{"formula": "chalcopyrite InGaP₂", "sg": "I4̄2d", "case": "(103) slab", "xc": "r²SCAN+rVV10", "surface energy [J/m^2]": 1.10}
{"formula": "orthorhombic Ti₃Ru₃AsP₂", "sg": "Pnma", "case": "(110) slab", "xc": "r²SCAN+rVV10", "surface energy [J/m^2]": 2.29}